Simulation summary

CCCC surface species on a RuAl(100) slab with aluminum termination
functional: rev-vdW-DF2
d(C_ads–Al_surf), shortest: 2.01 angstrom
maximum C–C bond distance in the adsorbate: 1.40 angstrom

HCO on the Al/Sc-terminated (111) surface of Al3Sc
functional: rev-vdW-DF2
d(C_ads–Al_surf), shortest: 1.96 angstrom
d(C_ads–Sc_surf), shortest: 2.32 angstrom
d(O_ads–Al_surf), shortest: 1.87 angstrom
d(O_ads–Sc_surf), shortest: 2.18 angstrom
intra-adsorbate C–H bond length: 1.10 angstrom
intra-adsorbate C–O bond length: 1.40 angstrom

cyclo[CCHCHCHCH] adsorbed on the Al-terminated (001) surface of θ-CuAl2
functional: rev-vdW-DF2
d(C_ads–Al_surf), shortest: 1.99 angstrom
maximum C–C bond distance in the adsorbate: 1.45 angstrom
length of the longest C-H bond within the adsorbed species: 1.10 angstrom

CH3C(CH)CH on the Al/Ni-terminated (110) surface of NiAl
functional: rev-vdW-DF2
d(C_ads–Al_surf), shortest: 1.98 angstrom
d(C_ads–Ni_surf), shortest: 2.08 angstrom
length of the longest C-H bond within the adsorbed species: 1.11 angstrom
maximum C–C bond distance in the adsorbate: 1.51 angstrom